Computed values

| compound | system | functional | remark | result |
|---|---|---|---|---|
| clean amorphous InGaZnO4 surface | Co atom (bonded to 5 C and Co; one of 2 alike) of intact adsorbed dicobalt hexacarbonyl tert-butylacetylene, surface coverage 0.86 nm⁻² | r2SCAN+rVV10 | one small patch, and a learned potential made the glass | distance from Co to its nearest bonded C neighbour 1.76 Å; distance from Co to its farthest bonded C neighbor 1.97 Å; cobalt–cobalt bond length 2.45 Å; vertical position with respect to the top non-H surface atom prior to adsorption 2.2 Å |
| bare RuAl(110) | Co atom (bonded to 5 C and Co, and to 2 Al and Ru of the surface) of intact adsorbed dicobalt hexacarbonyl tert-butylacetylene, coverage 1.00 per nm² | r2SCAN+rVV10 | at best metastable, as a reacted form is lower | distance from Co to its nearest bonded C neighbour 1.93 Å; distance from Co to its farthest bonded C neighbor 2.07 Å; cobalt–cobalt bond length 2.50 Å; min. Co-Al bond length (to surface) 2.57 Å; distance from Co to the farthest surface Al atom bonded to it 2.59 Å; length of the Co-Ru bond to the substrate 2.63 Å |
| Ru(0001) with one hcp-bound O atom per four top-layer Ru atoms (2×2 periodicity) | Co atom (bonded to 10 C) of intact adsorbed CoCp2, surface coverage 0.99 nm⁻² | r2SCAN+rVV10 | - | distance from Co to its nearest bonded C neighbour 2.02 Å; distance from Co to its farthest bonded C neighbor 2.13 Å; vertical position with respect to the top non-H surface atom prior to adsorption 3.0 Å |
| adsorbate-free (111) surface of CoSi2 with Si/Co/Si as its top three atomic layers | Co atom (bonded to 7 C, and to Si of the surface) of intact adsorbed CoCp(CO)2, surface coverage 0.91 nm⁻² | r2SCAN+rVV10 | partly dissociated, with a bond stretched by over 18% | distance from Co to its nearest bonded C neighbour 1.73 Å; distance from Co to its farthest bonded C neighbor 2.14 Å; length of the Co-Si bond to the substrate 2.34 Å; vertical position with respect to the top non-H surface atom prior to adsorption 2.2 Å |
| pristine Ir(111) | Co atom (bonded to 7 C, and to 2 Ir of the surface) of intact adsorbed CoCp(CO)2, surface coverage 0.98 nm⁻² | r2SCAN+rVV10 | partly dissociated, with a bond stretched by over 18%; at best metastable, as a reacted form is lower | distance from Co to its nearest bonded C neighbour 1.93 Å; distance from Co to its farthest bonded C neighbor 2.16 Å; min. Co-Ir bond length (to surface) 2.50 Å; distance from Co to the farthest surface Ir atom bonded to it 2.98 Å; vertical position with respect to the top non-H surface atom prior to adsorption 2.2 Å |
| pristine Mo(110) | Co atom (bonded to 7 C, and to 3 Mo of the surface) of intact adsorbed CoCp(CO)2, surface coverage 0.89 nm⁻² | r2SCAN+rVV10 | - | distance from Co to its nearest bonded C neighbour 1.91 Å; distance from Co to its farthest bonded C neighbor 2.09 Å; min. Co-Mo bond length (to surface) 2.59 Å; distance from Co to the farthest surface Mo atom bonded to it 2.78 Å; vertical position with respect to the top non-H surface atom prior to adsorption 2.1 Å |
| bare α-Al2O3(0001) | Co atom (bonded to 7 C) of intact adsorbed CoCp(CO)2, coverage 0.73 per nm² | r2SCAN+rVV10 | - | distance from Co to its nearest bonded C neighbour 1.68 Å; distance from Co to its farthest bonded C neighbor 2.09 Å; vertical position with respect to the top non-H surface atom prior to adsorption 3.2 Å |
| bare Rh(111) | Co atom (in C6H5CoO; bonded to 6 C, and to 2 Rh of the surface) of the adsorbed product of the step CoCp(CO)2 → Co(C5H5)(CO)* + CO*, coverage 1.01 per nm² | r2SCAN+rVV10 | the product may have lower forms | distance from Co to its nearest bonded C neighbour 1.82 Å; distance from Co to its farthest bonded C neighbor 2.08 Å; min. Co-Rh bond length (to surface) 2.40 Å; distance from Co to the farthest surface Rh atom bonded to it 2.59 Å; vertical position with respect to the top non-H surface atom prior to adsorption 2.0 Å |